Calculated properties

α-In2Se3-type monolayer of Al2Se3 in its polar form, the polar form is taken with its fourfold metal below and sixfold above, in an applied vertical field D/ε0, positive upward, atoms held fixed, steps are vacuum above minus below, without the applied field's own drop by LDA (remark: not checked against measurements) → electrostatic potential jump at a displacement field of 2 V/nm -215.7 mV